Calculated properties

We ran r2SCAN+rVV10 on C10H18O5 (space group #5) and found that its mean Bader basin volume (C) is 7.2 Å³, its mean Bader basin volume (H) is 6.1 Å³ and its mean Bader basin volume (O) is 15.0 Å³.
When ScRhIrIn (space group #216) is calculated with r2SCAN, the mean Bader basin volume (Sc) is 9.6 Å³, the mean Bader basin volume (Rh) is 18.9 Å³, the mean Bader basin volume (Ir) is 22.3 Å³ and the mean Bader basin volume (In) is 15.0 Å³.